Simulation summary

Crystal	Space group	Method	Remark	ZrInC2–HfInC2 mixing energy (P2/m endmembers as reference) [meV per atom]
Hf2ZrIn3C6	#10	rev-vdW-DF2	doubtful: it includes the strain energy of another functional's geometry	-1.958